First-principles data

Compound & System & Method & Remark & Result \\
\hline
Si(111), with one H on each top Si atom, then modified (added H: 5.2 per nm²) & recoil ejection of SiH3 from the surface, recoil group: whole SiH₃, direction: outward normal, surface attachment: 1 Si-Si bond, depth of group's Si below highest atom: 0.55 Å, cell: 1.15 nm², temperature: 0 K & r2SCAN+rVV10 on r2SCAN geometries & the same calculation in r2SCAN missed its lab check on differences between elements' cohesive energies & unrelaxed removal energy of neutral SiH₃ (all atoms fixed) 3.08 eV \\
amorphous SiO₂ with 4.1 OH/nm² & reaction O-H* + Mo(cht)(CO)3 → O-Mo(CO)3(cht·H)* (Mo(cht)(CO)3 = tricarbonyl(cycloheptatriene)molybdenum) at a full inhibitor layer of (dimethylamino)trimethylsilane (bound by SiMe3(NMe2) + H* → SiC3H9* + C2H7N; 2.8 per nm²), 1.45 nm² supercell, gas pressure 10 Pa & transition-state theory on rev-vdW-DF2//r2SCAN+rVV10 & not checked against measurements; an upper limit; from a constrained structure, not a true saddle; one patch of a glass that a learned potential made; the final products' energy is unknown; the slab has a lower form; the true top may be higher; with estimated vibrations & log10 of the net rate per site in s⁻¹ at 150 °C, for this reaction in the absence of competing ones -22.6; log10 of the net rate per site in s⁻¹ at 250 °C, for this reaction in the absence of competing ones -18.6; log10 of the net rate per site in s⁻¹ at 350 °C, for this reaction in the absence of competing ones -15.8 \\
interstitial N₂ in a-InGaZnO₄ & site beside a cavity, molecular N₂ when q = 0, no metal–N bond at either end, n-type limit with EF at the CBM, vs. N₂ gas & HSE & a learned potential made the glass; not checked against measurements; without dispersion; one site in one model & energy required to form the defect in charge state 0 0.92 eV \\
amorphous In-Zn oxide (In:Zn = 1:1) & O atom (bonded to 1 In and 3 Zn at 1.98 to 2.16 Å), defect-free, quenched sample 2 & LAK on r2SCAN geometries & such values missed their lab check; a learned potential made the glass & electric quadrupole coupling constant C_Q of the O-17 nucleus 0.82 MHz \\
cyclo[C(CHCH₃)CHCHCHCHCH]* on Mo(110) & - & rev-vdW-DF2 & - & nearest surface Mo distance from adsorbate H 2.14 Å; nearest surface Mo distance from adsorbate C 2.15 Å; length of the longest C-C bond within the adsorbed species 1.52 Å \\
CO on hydroxyl-covered monoclinic HfO₂ (-111) with μ1-OH, bridging OH and H₂O densities of 2.3, 2.3 and 2.3 nm⁻², respectively & coverage 0.76 × 10¹⁴ cm⁻², molecular state & ωB97M-V//r2SCAN+rVV10 & not checked against measurements & adsorbate binding energy Eb (more negative = stronger binding) -0.42 eV \\
c-boron arsenide & Crᵢ, neutral charge state & PBEsol (partly with r2SCAN force constants) + T-matrix and Boltzmann transport & the same calculation in r2SCAN missed its lab check; from a small supercell, whose images affect the defect strongly & defect concentration for a 10% reduction in lattice thermal conductivity at room temperature 3.1e+17 per cm³; defect concentration for a 50% reduction in lattice thermal conductivity at room temperature 3.4e+18 per cm³ \\
clean Ru(0001) & C atom (in C12H13Ru; bonded to H, 2 C and Ru; C-C 1.42 to 1.46 Å, C-Ru 2.39 Å; one of 6 alike) of reacted (benzene)(1,3-cyclohexadiene)ruthenium (split into C12H13Ru (on Ru) and H (on Ru)), adsorbate coverage of 0.99 per nm² & r2SCAN ΔSCF on r2SCAN+rVV10 geometries & not checked against measurements; other products may be lower & core-level C 1s binding-energy shift (relative to C bonded to H, 2 C and Ru in gaseous Ru(C6H6)(chd), 1.41, 1.42 and 2.24 Å from its heavy neighbours, after adding the adsorbate-free surface's work function) -1.05 eV; initial-state part of the C 1s shift (relative to C bonded to H, 2 C and Ru in gaseous Ru(C6H6)(chd), 1.41, 1.42 and 2.24 Å from its heavy neighbours, after adding the adsorbate-free surface's work function) 1.45 eV; final-state (screening) part of the C 1s shift (relative to C bonded to H, 2 C and Ru in gaseous Ru(C6H6)(chd), 1.41, 1.42 and 2.24 Å from its heavy neighbours, after adding the adsorbate-free surface's work function) -2.50 eV \\